Simulation summary

1. O adatom on Ru(0001) precovered with 2.0 CH2CHCHCH2 per nm², 1.02 nm² cell: rev-vdW-DF2 shortest O–Ru bond length between adsorbate and surface 2.01 Å
2. CF3COOH adsorbed on bare RuO2(110), coverage 0.85 per nm², intact: r2SCAN+rVV10 (remark: the slab's magnetism is unchecked; the slab's magnetism is probably much exaggerated; at best metastable, as a reacted form is lower in r2SCAN+rVV10) shortest bond from adsorbate O to surface Ru 2.12 Å, shortest O-H···O hydrogen bond length, from the adsorbate's H to the acceptor 1.73 Å, maximum change in C–O bond length upon adsorption -0.042 Å, maximum change in O–H bond length upon adsorption 0.032 Å, maximum change in C–F bond length upon adsorption -0.006 Å